the free ion's multiplets predicts that EuHfO₃ (Pnma) has a free-ion μ_eff of the f ion at 300 K of 7.9 Bohr magnetons.

the free ion's multiplets gives UIrPtAlSi (P4/nmm) a free-ion μ_eff of the f ion at 300 K of 3.7 Bohr magnetons.